Computed values

- As3Co4S4Sb (space group P1, no. 1): r2SCAN+rVV10 energy relative to the composition-weighted average of CoAsS and CoSbS in their Pca21 forms 20.34 meV/atom